At the GLLB-SC level, Be2Br6CsK in Cm (biaxially strained by +0.75% in the (100) plane) shows a calculated smallest direct gap of 8.243 eV.
According to optB86b-vdW, silver orthophosphate in P-3m1 has a calculated smallest direct gap of 0.971 eV.
According to HSE06, theta-aluminum oxide in C2/m (biaxially strained by +2% in the (001) plane) has a calculated smallest direct gap of 6.477 eV. In the lab, unstrained Al2O3 (corundum, R-3c) shows a band gap of 9.1 eV (300 K, normal-incidence specular reflectance).
According to r²SCAN, BrF2Rb in P63/mmc has a calculated smallest direct gap of 3.404 eV.
At the PBEsol+D3 level, Al4BrClI2Se4 in P1 (lattice parameters set to Al4Te4BrClI2 values) shows a calculated smallest direct gap of 1.650 eV.
At the HISS level, CdGeO5Zr in C2/c shows a calculated smallest direct gap of 5.539 eV.
According to r²SCAN, AlGaIn2P4 in P3m1 (under an applied pressure of 2 GPa) has a calculated smallest direct gap of 1.205 eV.
At the rev-vdW-DF2 level, GaAl3As4 in P3m1 shows a calculated smallest direct gap of 0.972 eV. Experiment gives Ga0.25Al0.75As (alloy, F-43m) a smallest direct gap of 2.42 eV (300 K, Schottky barrier photoresponse).